When a tin-on-arsenic substitution (site 2 of 2) in In3N2As [P3m1] (1/6 substitution) is calculated with SOGGA (remark: doubtful), the net spin moment of the cell is 0.198 μB and the largest spin moment on one atom is 0.031 μB. We ran TASK on an iron-on-cobalt substitution in double perovskite Ba2CoReO6 (1/4 substitution) (remark: not the ground state) and found that its net spin moment of the cell is 13 μB and its largest spin moment on one atom is 4.025 μB.